DFT results

As measured, W (Im-3m) has a mean surface energy of 2.9 J/m² (crystal-vapor). Within SevenNet-0 (machine-learned potential), a (111)-oriented W surface (Im-3m) (10.0 Å slab) is found to have a surface energy of 4.6 J/m2.
a (001)-oriented β-MnB surface (6.2 Å slab) was studied in PBE, where its surface energy equals 3.3 J/m2.
The (010) surface of orthorhombic MnCoSi (Pnma) (3.6 Å film) was studied in LDA (remark: doubtful: it includes the strain energy of another functional's geometry), where its surface energy equals 2.9 J/m2.
Within PBE, MgZnO2 (R-3m) is found to have a volume of 10 Å³/atom.
Within HSE06, a 2D sheet of GaSe is found to have an ionization energy of 6.0 eV.
Within PBEsol, a (010)-oriented B3SbAs2 surface (Imm2) (5.2 Å slab) is found to have a surface energy of 1.6 J/m2.
Within PBE, a (100) thin film of SnSi (~11 Å thick, outermost Si replaced by Ge) is found to have a work function of 4.2 eV.
Ge7Si3 (Cm) was studied in r2SCAN, where its calculated widest gap near the Fermi level equals 0.834 eV and its calculated gap between filled and empty levels equals 0.834 eV.